Calculated properties

crystal; symmetry; case; method; remark; surface formation energy [J m-2]
(0 1 0)-oriented HgZn₄S₃Te₂ surface; Cm; slab thickness = 4.1 Å; optPBE-vdW; doubtful: it includes the strain energy of another functional's geometry; 0.29